First-principles data

vdW-DF-cx predicts that ordered Hf0.2Zr0.4Ti0.4N in R3m (+0.75% biaxial strain parallel to (0001)) has a DOS within ~0.2 eV of EF of 0.384 states/eV per atom.
DFT-PBE gives In2GaS3 in Immm a DOS within ~0.2 eV of EF of 0.315 states/eV per atom.
DFT-PBE predicts that rock-salt InP in Fm-3m has a DOS within ~0.2 eV of EF of 0.561 states/eV per atom and an average band velocity magnitude at EF of 6.985 10⁵ m/s.
DFT-PBE gives Cu6AuSn in P4/mmm (in the Cu6InSn lattice) a DOS within ~0.2 eV of EF of 0.332 states/eV per atom.
r2SCAN+rVV10 predicts that alpha-NiS in P63/mmc has a DOS within ~0.2 eV of EF of 0.635 states/eV per atom and an average band velocity magnitude at EF of 3.533 10⁵ m/s.
r2SCAN+D3(BJ) predicts that Ca2Pb3Si3 in P-4m2 has a DOS within ~0.2 eV of EF of 0.342 states/eV per atom.
vdW-DF-cx predicts that ordered PtPdGe0.5Si1.5 in Pm (-2.4% biaxial strain parallel to (001)) has a DOS within ~0.2 eV of EF of 0.303 states/eV per atom.
PW91 gives perovskite SrVO3 (-0.5% biaxial strain parallel to (111)) a DOS within ~0.2 eV of EF of 0.314 states/eV per atom and a largest single-site spin moment (m_max) of 0.000 μ_B.
WC gives Cr3TaCN3 in P3m1 (-0.8% uniaxial strain along [0001]) a DOS within ~0.2 eV of EF of 0.416 states/eV per atom.
optB86b-vdW gives CoGa in Pm-3m (in the CoFe lattice) a DOS within ~0.2 eV of EF of 0.503 states/eV per atom, an average band velocity magnitude at EF of 3.001 10⁵ m/s and a largest single-site spin moment (m_max) of 0.000 μ_B.
DFT (LDA) gives CuGaCr2Se6 in R3 (+1% uniaxial strain along [0001]) a DOS within ~0.2 eV of EF of 0.346 states/eV per atom, an electron spin polarization in an energy window around EF of 49.85 % and a largest single-site spin moment (m_max) of 2.304 μ_B.
DFT (r2SCAN) gives Ru in Im-3m a DOS within ~0.2 eV of EF of 1.806 states/eV per atom and an average band velocity magnitude at EF of 3.943 10⁵ m/s.